Task: estimate the HSE06 with spin–orbit coupling result for the Mg0.125Zn0.875O/ZnO heterojunction, (10−10) orientation, at the in-plane lattice constant of ZnO (remark: this method failed a lab check: barrier for holes).
Answer: hole barrier from the first layer into the second -0.107 eV

Task: estimate the r2SCAN+rVV10 result for cubic ScPt3(100)/tetragonal BiOBr(001).
Answer: shortest distance across 2.77 Å and interface dipole 0.108 eV